Calculated properties

a (100)-oriented C2H6B2F2 surface (#2) was studied in r²SCAN+D4, where its surface energy equals 0.07 J/m2.

a (121)-oriented Cu1 Gd2 O6 Ti1 surface (#11) was studied in DFT-r2SCAN, where its surface energy equals 1.13 J/m2.